Computed values

| Compound | Space group | Method | Remark | ΔH_mix relative to ZrTaN (P4/nmm) and HfTaN (P4/nmm) [meV atom⁻¹] |
|---|---|---|---|---|
| Hf3ZrTa4N4 | I4mm | optB86b-vdW | doubtful: it includes the strain energy of another functional's geometry | 0.982 |